Calculated properties

| crystal | case | method | remark | initial-state O 1s core-level binding energy shift relative to the O average in the defect-free film [eV] | initial-state O 1s core-level shift (CLS) from the same atom's binding energy in the pristine structure [eV] |
|---|---|---|---|---|---|
| amorphous In-Zn oxide (In:Zn = 5:1) | O atom (neighbours In at 2.15 Å (which has 5 O), In at 2.19 Å (6 O), In at 2.19 Å (6 O), In at 2.38 Å (6 O); 3.39 Å from the defect) at an O vacancy holding one H (charge +1; as H on metal; the missing O was bonded to 2 In and 1 Zn; nearest metals Zn at 1.9 Å, In at 2.2 Å, In at 2.6 Å, Zn at 2.7 Å and In at 3.3 Å) | r²SCAN | not checked against measurements; a learned potential made the glass; includes a lasting rearrangement of the glass; without the cell's charged background, about 0.2 eV higher per unit of positive charge; with the core hole its sign may differ | -0.13 | 0.37 |